ωB97M-V//ωB97X-D3(BJ) gives the gas-phase adduct of MoBr₄ with Si₂H₆ preceding the silylation step that forms Mo(SiH₃)Br₃ and SiH₃Br (triplet spin state) (remark: not checked against measurements) an enthalpy relative to the separated reactants at 298 K of -11.0 kJ mol⁻¹.

PBE0-D3(BJ)//ωB97X-D3(BJ) gives the reactant complex of the gas-phase protolysis TiCpCl3 + HCOOH → Ti(HCOO)CpCl2 + HCl (singlet) (remark: not checked against measurements) an enthalpy relative to the separated reactants at 298 K of -29.3 kJ mol⁻¹.

r2SCAN-D4//ωB97X-D3(BJ) gives the product complex of the gas-phase protolysis RhF6 + N2H4 → Rh(NH2NH)F5 + HF (quartet) (remark: not checked against measurements) an enthalpy relative to the separated reactants at 298 K of -273.9 kJ mol⁻¹.

PW6B95-D3(BJ)//ωB97X-D3(BJ) predicts that the encounter complex of CuCl and N₂H₄ en route to the oxidative-addition product Cu(NH₂)₂Cl in the gas phase (spin-zero state) (remark: not checked against measurements) has an enthalpy relative to the separated reactants at 298 K of -153.3 kJ mol⁻¹.

PBE0-D3(BJ)//ωB97X-D3(BJ) gives the initial complex of TaF₅ with SiH(CH₃)₃ on the gas-phase ligand-exchange pathway to TaHF₄ + SiF(CH₃)₃ (spin-zero state) (remark: not checked against measurements) an enthalpy relative to the separated reactants at 298 K of -43.4 kJ mol⁻¹.

PBE0-D3(BJ)//ωB97X-D3(BJ) gives the reactant complex of the gas-phase reaction HfCpCl3 + HOSiH2OSiH2OH → Hf(OSiH2OSiH2OH)Cl3 + CpH (singlet; second reactant: a molecular model of a pair of neighbouring silanols; surface modeled: silica) (remark: not checked against measurements) an enthalpy relative to the separated reactants at 298 K of -82.6 kJ mol⁻¹.

r2SCAN-D4//ωB97X-D3(BJ) gives the encounter complex of RhCl(CO) and HI en route to the oxidative-addition product RhHClI(CO) in the gas phase (triplet spin state) (remark: not checked against measurements) an enthalpy relative to the separated reactants at 298 K of -56.2 kJ mol⁻¹.

ωB97M-V//ωB97X-D3(BJ) predicts that the product adduct of MoO(OSiH₂OSiH₂OH)F₃ and HF resulting from the gas-phase reaction between MoOF₄ and HOSiH₂OSiH₂OH (singlet; second reactant: a molecular model of a pair of neighbouring silanols; surface modeled: silica) (remark: not checked against measurements) has an enthalpy relative to the separated reactants at 298 K of -81.5 kJ mol⁻¹.

ωB97M-V//ωB97X-D3(BJ) gives the encounter complex of RhCl(PF₃) and CH₄ en route to the oxidative-addition product RhH(CH₃)Cl(PF₃) in the gas phase (triplet spin state) (remark: not checked against measurements; a structure keeps a stray imaginary mode) an enthalpy relative to the separated reactants at 298 K of -12.5 kJ mol⁻¹.

r2SCAN-D4//ωB97X-D3(BJ) gives an intermediate of the gas-phase ligand exchange Rh(CH2CHCHCH2)Cp + AlCl3 → Rh(CH2CHCHCH2)Cl + AlCpCl2 (singlet spin state, old bonds retained alongside the new) (remark: not checked against measurements) an enthalpy relative to the separated reactants at 298 K of -32.2 kJ mol⁻¹.

r2SCAN-D4//ωB97X-D3(BJ) predicts that the initial complex of GaF₃ with SiH₂Cl₂ on the gas-phase ligand-exchange pathway to GaHF₂ + SiHCl₂F (spin-zero state) (remark: not checked against measurements) has an enthalpy relative to the separated reactants at 298 K of -59.6 kJ mol⁻¹.

ωB97M-V//ωB97X-D3(BJ) gives the reactant complex of the gas-phase protolysis CuCl + CH3CH(CH3)OH → Cu(CH3CH(CH3)O) + HCl (spin-zero state) (remark: not checked against measurements) an enthalpy relative to the separated reactants at 298 K of -126.1 kJ mol⁻¹.

PBE0-D3(BJ)//ωB97X-D3(BJ) gives an intermediate in the gas-phase formation of PtH₂Cl₂(CO) from PtCl₂(CO) and H₂ via oxidative addition (singlet spin state, old bonds retained alongside the new) (remark: not checked against measurements) an enthalpy relative to the separated reactants at 298 K of -68.1 kJ mol⁻¹.

PW6B95-D3(BJ)//ωB97X-D3(BJ) gives an intermediate local minimum on the potential energy surface of the gas-phase protolysis RhCl(PF₃)₂ + N₂H₄ → Rh(NH₂NH)(PF₃)₂ + HCl (on the singlet surface, old H-N bond retained and new Rh-N bond formed, other reacting bonds absent) (remark: not checked against measurements) an enthalpy relative to the separated reactants at 298 K of -51.8 kJ mol⁻¹.

ωB97M-V//ωB97X-D3(BJ) predicts that the reactant complex of the gas-phase insertion TaI5 + SiCl2 → Ta(SiCl2I)I4 (singlet) (remark: not checked against measurements) has an enthalpy relative to the separated reactants at 298 K of -51.6 kJ mol⁻¹.

ωB97M-V//ωB97X-D3(BJ) gives the initial complex of SnCl₂ with AlH₃ on the gas-phase ligand-exchange pathway to SnHCl + AlH₂Cl (spin-zero state) (remark: not checked against measurements) an enthalpy relative to the separated reactants at 298 K of -16.2 kJ mol⁻¹.

PBE0-D3(BJ)//ωB97X-D3(BJ) predicts that the product complex (PC) for the abstraction IrF₆(g) + H(g) → IrF₅(g) + HF(g) (triplet spin state) (remark: not checked against measurements; strong spin-orbit coupling is left out) has an enthalpy relative to the separated reactants at 298 K of -310.8 kJ mol⁻¹.

r2SCAN-D4//ωB97X-D3(BJ) gives the prereactive complex in the gas-phase abstraction reaction of HfI₄ with SiH₃ forming HfI₃ and SiH₃I (2S+1 = 2) (remark: not checked against measurements; strong spin-orbit coupling is left out) an enthalpy relative to the separated reactants at 298 K of -34.1 kJ mol⁻¹.

PW6B95-D3(BJ)//ωB97X-D3(BJ) predicts that the HfF₃I···AlFI₂ product complex formed by gas-phase ligand exchange between HfF₄ and AlI₃ (spin-zero state) (remark: not checked against measurements) has an enthalpy relative to the separated reactants at 298 K of -136.2 kJ mol⁻¹.

ωB97M-V//ωB97X-D3(BJ) gives an intermediate of the gas-phase silylation Rh(C2H4)2(acac) + Si2H6 → Rh(C2H4)2(SiH3) + SiH3OC(CH3)(CHC(CH3)(O)) (singlet, whose only reacting bonds are the old Rh-O and the new Rh-Si; acac: acetylacetonate) (remark: not checked against measurements) an enthalpy relative to the separated reactants at 298 K of -58.4 kJ mol⁻¹.

PW6B95-D3(BJ)//ωB97X-D3(BJ) predicts that the product complex of the gas-phase protolysis Rh(acac)(cod) + HCl → Rh(cod)Cl + Hacac (singlet; Hacac: acetylacetone (enol), acac: acetylacetonate, cod: 1,5-cyclooctadiene) (remark: not checked against measurements) has an enthalpy relative to the separated reactants at 298 K of -44.8 kJ mol⁻¹.

ωB97M-V//ωB97X-D3(BJ) (ωB97X-V for some structures) gives an intermediate in the gas-phase formation of NiH₂(CO)₃ from Ni(CO)₃ and H₂ via oxidative addition (singlet spin state, old bonds retained alongside the new) (remark: not checked against measurements) an enthalpy relative to the separated reactants at 298 K of -20.7 kJ mol⁻¹.

ωB97M-V//ωB97X-D3(BJ) predicts that the reactant-side complex (gas-phase ligand exchange, TaF₅ + SiH₃N(CH₃)₂ → Ta(N(CH₃)₂)F₄ + SiH₃F) (spin-zero state) (remark: not checked against measurements) has an enthalpy relative to the separated reactants at 298 K of -125.5 kJ mol⁻¹.

PW6B95-D3(BJ)//ωB97X-D3(BJ) predicts that the reactant complex of the gas-phase reaction CH3C(O)OH + Si(O)(OSiH3)2 → Si(OH)(OSiH3)2(OC(O)(CH3)) (singlet; second reactant: a molecular model of a silanone, which is an Si=O; surface modeled: silica) (remark: not checked against measurements) has an enthalpy relative to the separated reactants at 298 K of -120.2 kJ mol⁻¹.

PW6B95-D3(BJ)//ωB97X-D3(BJ) predicts that an intermediate in the gas-phase ligand-exchange reaction MoO₂F₂ + AlH(CH₃)₂ → MoH(O)₂F + Al(CH₃)₂F (singlet spin state, old bonds retained alongside the new) (remark: not checked against measurements) has an enthalpy relative to the separated reactants at 298 K of -142.0 kJ mol⁻¹.

PW6B95-D3(BJ)//ωB97X-D3(BJ) predicts that the reactant complex of the gas-phase reaction Hf(N(CH3)2)3Cp + SiH3OH → Hf(N(CH3)2)3(OSiH3) + CpH (singlet; second reactant: a molecular model of a lone silanol, in its smallest model; surface modeled: silica) (remark: not checked against measurements) has an enthalpy relative to the separated reactants at 298 K of -59.1 kJ mol⁻¹.

PW6B95-D3(BJ)//ωB97X-D3(BJ) predicts that the gas-phase Mo(CO)₅···Si(NH₂)₄ prereaction complex leading to MoH(NHSi(NH₂)₃)(CO)₅ (singlet; second reactant: a molecular model of an amino group; surface modeled: silicon nitride) (remark: not checked against measurements) has an enthalpy relative to the separated reactants at 298 K of -125.7 kJ mol⁻¹.

PW6B95-D3(BJ)//ωB97X-D3(BJ) predicts that the product complex of the gas-phase protolysis Pt(acac)2 + HI → Pt(acac)I + Hacac (singlet; Hacac: acetylacetone (enol), acac: acetylacetonate) (remark: not checked against measurements) has an enthalpy relative to the separated reactants at 298 K of -68.5 kJ mol⁻¹.

r2SCAN-D4//ωB97X-D3(BJ) predicts that an intermediate of the gas-phase ligand exchange ReCl5 + AlH3 → ReHCl4 + AlH2Cl (triplet, with both the old and the new bonds, off the path) (remark: not checked against measurements; strong spin-orbit coupling is left out) has an enthalpy relative to the separated reactants at 298 K of -157.1 kJ mol⁻¹.

r2SCAN-D4//ωB97X-D3(BJ) gives the initial complex of NbI₅ with AlH₃ on the gas-phase ligand-exchange pathway to NbHI₄ + AlH₂I (spin-zero state) (remark: not checked against measurements) an enthalpy relative to the separated reactants at 298 K of -42.4 kJ mol⁻¹.

ωB97M-V//ωB97X-D3(BJ) predicts that the Ta(C₂H₅)Cl₄···Al(C₂H₅)₂Cl product complex formed by gas-phase ligand exchange between TaCl₅ and Al(C₂H₅)₃ (spin-zero state) (remark: not checked against measurements) has an enthalpy relative to the separated reactants at 298 K of -132.4 kJ mol⁻¹.

r2SCAN-D4//ωB97X-D3(BJ) gives the reactant complex of the gas-phase reaction Hf(CH3CH(CH3)O)4 + SiH3OH → Hf(CH3CH(CH3)O)3(OSiH3) + CH3CH(CH3)OH (singlet; second reactant: a molecular model of a lone silanol, in its smallest model; surface modeled: silica) (remark: not checked against measurements) an enthalpy relative to the separated reactants at 298 K of -63.9 kJ mol⁻¹.